Calculated properties

Compound, System, Method, Result
otherwise hydrogen-terminated Si(110) surface, "reaction Si2H6(g) → SiH3* + SiH3* (dissociative adsorption; SiH3 goes to the Ge atom and SiH3 to the Si atom) at two bonded surface atoms (bare Si and bare Ge), 1.25 nm² cell", r2SCAN+rVV10, "transition-state interatomic distance of the Si–Ge bond made in the reaction 2.60 Å; d(Si–Si) at the TS (bond formed) 2.50 Å; TS bond length of the Si–Si bond that is cleaved 2.48 Å; νi(TS), lower bound 154 cm-1"
"clean Ge(111)-2x2, adatom model", "reaction SiH2Cl2(g) → SiHCl2* + H* (dissociative adsorption; SiHCl2 goes to the Ge rest atom and H to the Ge adatom) at an adatom and the nearest rest atom (bare Ge and bare Ge), 1.66 nm² cell", r2SCAN+rVV10, "transition-state interatomic distance of the Si–Ge bond made in the reaction 2.49 Å; transition-state interatomic distance of the H–Ge bond made in the reaction 1.92 Å; R(Si-H) in the transition-state geometry, bond broken 1.61 Å; νi(TS), lower bound 50 cm-1"